DFT results

| Crystal | Symmetry | Case | Theory | Remark | Result |
|---|---|---|---|---|---|
| HfO$_2$:Tm (Pca2₁, 6.25% cation-site substitution, 1.56% of O sites vacant for charge balance) | - | cell and ions relaxed to zero stress, single Hf$_{30}$Tm$_2$O$_{63}$ SQS cell, single-domain state, 1 along the long axis, 3 along P measured from the fluorite phase | DFT (PBEsol) | not checked against measurements | elastic stiffness constant C$_{44}$ 85 GPa; elastic stiffness constant C$_{55}$ 82 GPa; elastic stiffness constant C$_{66}$ 119 GPa |
| orthorhombic Cu$_3$Al | Pmmn, orthorhombic | unsupported (010) film with a thickness of 0.64 nm, made, a shorter than b, 5 atomic layers, Al/Cu-terminated on both faces, 300 K, current along [001] | PBEsol on rescaled r2SCAN geometries | not checked against measurements | G$_{ball}$/W (ΔE$_F$ = -0.2 eV) 8.38 G₀/nm; G$_{ball}$/W (ΔE$_F$ = -0.1 eV) 8.58 G₀/nm; G$_{ball}$/W (ΔE$_F$ = +0.1 eV) 7.27 G₀/nm; G$_{ball}$/W (ΔE$_F$ = +0.2 eV) 8.00 G₀/nm |
| clean (100) surface of CaO | - | reaction Ca* + 2 CH3OH(g) → Ca vacancy holding 2 H + Ca(OCH3)2(g) at a top Ca atom (originally bonded to 5 O), A = 1.37 nm² per surface cell | RPBE//r2SCAN+rVV10 | r2SCAN+rVV10 missed its lab check on which materials etch | overall reaction energy, normalized per atom removed 1.43 eV |
| bare 4H-SiC(11-20) | - | surface C atom (bonded to H and 3 Si; level with the adsorbate-free surface's top heavy atom) beside reacted EtSH (split into C2H5S (on Si) and H (on C)), coverage 0.93 per nm² | r2SCAN+rVV10 | other products may be lower | C–H bond length 1.10 Å; length of the shortest carbon–silicon bond 1.82 Å; distance from C to its farthest bonded Si neighbor 1.90 Å |
| a-InGaZnO (In:Ga:Zn = 4:1:1) | - | In atom (bonded to 6 O; to 4 O without the defect; 3.11 Å from the defect) at interstitial H (charge -1; as a hydroxyl; nearest metals In at 2.6 Å, In at 2.6 Å, In at 2.7 Å, Ga at 3.1 Å and In at 3.1 Å) | DFT (r2SCAN) | not checked against measurements; a learned potential made the glass; metals trap two of the electrons, and in HSE06 such forms are almost never as stable as charge +1; includes a lasting rearrangement of the glass; without the cell's charged background, about 0.2 eV higher per unit of positive charge; with the core hole its sign may differ | In 1s BE shift (initial state only) vs. mean In BE of the defect-free film 0.14 eV; initial-state In 1s core-level binding energy shift relative to the same atom in the defect-free structure -0.11 eV |
| cubic Mg$_3$CdTe$_4$ | P$\bar{4}$3m, cubic | Al$_{\mathrm{i}}$, ordered alloy, chemical potentials referenced to the elemental phases | rev-vdW-DF2 with HSE06 band edges | a lower state may be missing; not checked against measurements | E$_{form}$ (E$_F$ at midgap) 1.63 eV; equilibrium charge state for a mid-gap Fermi level 1 e |
| cubic boron nitride | F$\bar{4}$3m, cubic | Si$_{\mathrm{B}}$–Si$_{\mathrm{B}}$ complex, lowest formation energy configuration for each q | DFT (r2SCAN) | the pair may not be bound; not checked against measurements | relaxation volume in charge state +2 with the Fermi level at the valence band maximum 14.2 Å^3; trace of the relaxation volume tensor for q = +2, E$_F$ at the CBM 15.3 Å^3; min. slope of formation energy vs. (001) biaxial tensile strain across orientational variants of the defect, q = +2, E$_F$ = VBM -547 meV/%; (dE_f/dε_∥)_max over orientations, (001) biaxial strain, tension positive, q = +2, E$_F$ = E$_{VBM}$ -543 meV/%; dE_f/dε for uniaxial stress ∥ [110] (ε > 0 in tension, q = +2, E$_F$ = E$_{VBM}$, min. over orientations) -275 meV/%; max. dE_f/dε over orientations (uniaxial stress ∥ [110], tensile ε > 0, q = +2, E$_F$ = E$_{VBM}$) -271 meV/% |
| HZO | Pc, monoclinic | Sr$_{\mathrm{Hf}}$–F$_{\mathrm{O}}$ complex, ordered alloy, lowest-energy configuration for each charge state | DD-r2SCAN | not checked against measurements | E(-1/-3) - E$_{VBM}$ 5.88 eV; pressure coefficient of the (-1/-3) transition level relative to the valence band maximum 9 meV/GPa; pressure coefficient of the depth of the (-1/-3) charge transition level below the conduction band edge 5 meV/GPa |
| Si(110), with one H on each top Si atom | - | Ru atom (bonded to 4 O) of intact adsorbed RuO4, coverage 0.80 per nm² | r2SCAN ΔSCF on r2SCAN+rVV10 geometries | not checked against measurements; at best metastable, as a reacted form is lower; a bond of the surface opens; less sure, as electrons probably drifted into a level that the hole pulls down; less sure for a transition metal in a compound | Ru 3d5/2 binding energy shift relative to Ru bonded to 4 O in gas-phase RuO$_4$ -6.88 eV; final-state relaxation contribution to the Ru 3d5/2 chemical shift from ruthenium bonded to 4 oxygen atoms in the free RuO$_4$ molecule -3.77 eV |
| a-InGaZnO (In:Ga:Zn = 1:1:4) | - | Ga atom (bonded to 4 O; 3.89 Å from the defect) at interstitial H (charge +1; as a hydroxyl; nearest metals Zn at 2.4 Å, Zn at 2.5 Å, Zn at 2.5 Å, Zn at 2.7 Å and In at 3.2 Å) | LAK on r2SCAN geometries | such values missed their lab check; a learned potential made the glass | nuclear quadrupole coupling constant C_Q of ⁷¹Ga 2.8 MHz |
| orthorhombic dinickel silicide | Pnma, orthorhombic | Al$_{\mathrm{Ni}}$, most stable of the symmetry-inequivalent sites, chemical-potential limits from the pure elements or the onset of spontaneous vacancies, other compounds neglected | RPBE on r2SCAN geometries | not checked against measurements | Al impurity formation energy in the Ni-rich limit, referenced to bulk Al 0.80 eV; Al impurity formation energy in the Si-rich limit, referenced to bulk Al 0.02 eV |
| (NH$_2$ + H)/GaN(10$\bar{1}$0) (one Ga-NH$_2$ bond per top Ga, one N-H bond per top N) | - | Mo atom (bonded to 2 O and 2 Cl, and to 2 N of the surface) of intact adsorbed MoO2Cl2, 1.01 nm⁻² coverage | r2SCAN+rVV10 | - | perpendicular height above the outermost heavy atom of the adsorbate-free substrate 1.5 Å |
| unsaturated Si bond (backing atoms Ge, Ge, Si) in the vicinity of the boundary between HfO$_2$/SiO$_2$ and Si$_{0.75}$Ge$_{0.25}$(001) constrained to the Si in-plane lattice parameter | - | 0.6 Å into the Si0.75Ge0.25 from interface 4, the lower (001) face of Si0.75Ge0.25 against SiO2, total charge 0, reaction: Si• + HCl → Si-Cl + H | r2SCAN+rVV10 | one path at one site in one model; not checked against measurements | ΔE of reaction, isolated reactants to isolated products 1.11 eV |
| aqueous oxidation of the Si-H bond of Si-H on the dimer of a nine-atom cage cut from Si(100) and capped with H (a cluster model of silicon) by H2O2 with NH3 | - | +3 explicit H2O, [preassociated etchant] = 1 M, stepwise oxidation | PBE0-D3(BJ)/SMD//B3LYP-D4 | this method missed its lab check | Gibbs free energy of activation ΔG‡ at 25 °C for the greatest climb from the reactants or any previously reached minimum 97.5 kJ/mol; log10 of the Eyring rate constant per bond (s⁻¹) at 25 °C and 1 M preassociated etchant -4.3 |
| 0.25 ML O(hcp)/Ru(0001)-(2×2) | - | surface Ru atom (bonded to 9 Ru, and to N and Si of the adsorbate; 1.2 Å below the adsorbate-free surface's top heavy atom) beside reacted SiH2(NEt2)2 (split into C8H20N2Si (on O and Ru) and 2 × H (on Ru)), 0.57 nm⁻² coverage | r2SCAN on r2SCAN+rVV10 geometries | other products may be lower | ground-state Bader charge of Ru 0.13 e; final-state partial charge on Ru from Bader analysis, including the charge of the core hole -0.17 e |
| rutile GeO2 | P42/mnm | interstitial Pt | hybrid DFT (HSE06) | - | minimum Pt–O interatomic distance in charge state +4 1.91 Å; minimum Pt–O interatomic distance in charge state +2 1.90 Å; minimum Pt–O interatomic distance in charge state +1 1.94 Å; minimum Pt–O interatomic distance in charge state 0 1.90 Å |
| CH$_3$C(O)$_2$CHC(CH)O* → CH$_3$C(O)$_2$CHC(C)O* + H* on Rh(100) | - | - | harmonic transition-state theory on r2SCAN+rVV10//rev-vdW-DF2 | the same calculation in rev-vdW-DF2 missed its lab check on barriers | log10 of the forward rate constant in s⁻¹ at 200 °C 7.6; log10 of the forward rate constant in s⁻¹ at 300 °C 8.7; log10 of the forward rate constant in s⁻¹ at 400 °C 9.4; log10 k$_b$ (s⁻¹ per site, unit coverages) at 300 °C 5.8 |
| H$_2$O adsorbed on the Si-terminated NiSi$_2$(111) surface precovered with 15.6 Si atoms/nm² | - | lateral cell area: 1.15 nm² | RPBE//rev-vdW-DF2 | the same calculation in rev-vdW-DF2 missed its lab check on clean surfaces | adsorption energy E$_{ads}$ (negative = bound) 0.06 eV |
| Al$_2$O$_3$ on the As-terminated In$_{0.5}$Ga$_{0.5}$As(001) surface | - | Al atom (bonded to 1 F at 1.77 Å, 4 O at 1.94 to 2.29 Å and 1 As at 2.58 Å; bonded to the added F; 1.3 Å into the amorphous Al2O3 from the interface) at an As dangling bond (backed by one Al, one Ga and one In) with added F (charge -2; 0.1 Å into the In0.5Ga0.5As from the interface) in a stack | PBEsol ΔSCF on HSE06 geometries | atoms' shifts narrowly missed their lab check; one small model of the interface; the alloy is an ordered stand-in; the passivant doesn't stay bonded at the defect; the defect has rebonded away from its first site; the frozen core made Al's shifts 12% off in test molecules | Al 2p binding energy shift relative to the average inside the defect-free amorphous Al$_2$O$_3$ -0.90 eV; Al 2p core-level shift in the initial-state approximation, relative to the average for atoms inside the amorphous Al$_2$O$_3$ in the absence of the defect -0.11 eV; Al 2p final-state shift, referenced to the mean peak position in the interior of the pristine amorphous Al$_2$O$_3$ -0.79 eV |
| amorphous Ti$_{37}$Al$_{27}$C$_{36}$ with one added P atom | - | largest-void insertion with ionic relaxation, mean of the per-site values | RPBE on r2SCAN geometries | the same calculation in r2SCAN missed its lab check; a learned potential made the glass; an estimate, as the glass settled further at some sites; single hops understate the barrier to diffusion | E$_{sol}$ at the TS of the minimum-barrier hop (vs. bulk P) 0.60 eV |
| [Hf(C$_6$H$_5$O$_3$)(OH)$_5$]²⁻ dianion in the aqueous phase | - | octahedral, singlet, ligand bound by 1 phenolic O; ligand, in any protonation state: maltolate | B3LYP-D4/C-PCM with no outer waters | - | O-H bond distance (most positive H) 0.967 Å; zero point energy E$_{ZP}$ 423.7 kJ/mol; Hf coordination number 6 |
| Al(N(CH3)2)2(dmap) adsorbed on Al-terminated Ni2Al3(10-11) | - | dmap: 1-dimethylamino-2-propoxide | r2SCAN+rVV10//rev-vdW-DF2 | the same calculation in rev-vdW-DF2 missed its lab check | adsorption energy E$_{ads}$ (negative = bound) -3.19 eV; E$_{form}$ (ref. Al(s), CH$_4$(g), H$_2$O(g), NH$_3$(g), H$_2$(g)) 4.09 eV |
| second transition state in the aqueous cleavage of the Si-O bond of SiF3-OAl(OH)2(H2O) (a cluster model of a silicate of Al) by OH⁻ | - | 3 further explicit waters, etchant at 1 mol/L, associative path; at this point: 2 H transfers | B3LYP-D4/C-PCM | - | Si–O_LG distance (LG: leaving group) 1.613 Å; absolute value of the imaginary frequency 645 cm-1 |
| gas-phase dissociative ionization e⁻ + Ge(OH)(iPr-amd) → Ge(OH)⁺ + iPr-amd + 2 e⁻ | - | iPr-amd: N,N'-diisopropylacetamidinato | r2SCAN-D4//ωB97X-D3(BJ) | not checked against measurements | reaction threshold energy from thermochemistry at 0 K 10.58 eV |